Computed values

* surface reaction AlH(CH$_{3}$)$_{2}$F* + TiF$_{3}$* → Al(CH$_{3}$)$_{2}$F* + TiHF$_{3}$* on the Al-terminated γ-TiAl(110) surface: harmonic transition-state theory on r²SCAN+rVV10//rev-vdW-DF2 (remark: the same calculation in rev-vdW-DF2 missed its lab check on barriers; the slab's lower magnetic state isn't used) common logarithm of the rate constant of the back reaction in s⁻¹ per site, at 300 °C and unit coverages 7.4
* the gas-phase dissociation CrO2H(OiPr)⁻ → CrO2(OiPr) + H⁻: ωB97M-V//ωB97X-D3(BJ) (remark: not checked against measurements; the double hybrid and the other functionals disagree) E$_{diss}$ at 0 K 4.22 eV
* a-HfO$_{2}$ with a surface OH coverage of 6.7 per nm², reaction [C4H12NSi]* + Ru(tmm)(CO)3 → [C4H12NSi]Ru(tmm)(CO)2* + CO (Ru(tmm)(CO)3 = tricarbonyl(trimethylenemethane)ruthenium) at a full inhibitor layer of bis(dimethylamino)dimethylsilane (bound by SiMe2(NMe2)2 + H* → SiC4H12N* + C2H7N; 1.7 per nm²), 1.19 nm² supercell: rev-vdW-DF2//r²SCAN+rVV10 (remark: not checked against measurements; an unconfirmed saddle; one patch of a glass that a learned potential made) ΔE$_{TS}$ (vs. separated reactants) 1.68 eV, activation energy E$_{a}$ referenced to the adsorbed state 2.07 eV
* amorphous Si3N4 with 4.3 NH2 and 4.3 NH per nm², Hf(NO3)4 adsorbed on a full inhibitor layer of acetylacetone (enol) (bound by Hacac + NH2* → C5H7O2* + NH3; 3.4 per nm²), 1.16 nm² cell, gas at 10 Pa: transition-state theory on rev-vdW-DF2//r²SCAN+rVV10 (remark: not checked against measurements; one patch of a glass that a learned potential made; the slab has a lower form; with estimated vibrations) log10 θ$_{eq}$ of the intact molecule at 250 °C, neglecting reactions -3.4